Q: What does r²SCAN give for a Zn atom (bonded to 4 O at 1.93 to 2.01 Å) in low-density a-InGaZnO4 model with ρ = 5.53 g·cm⁻³ (pristine, quenched model 4) (remark: such values missed their lab check; a learned potential made the glass)?
A: The quadrupole coupling C_Q of ⁶⁷Zn is -17.3 MHz and the field-gradient asymmetry η is 0.79.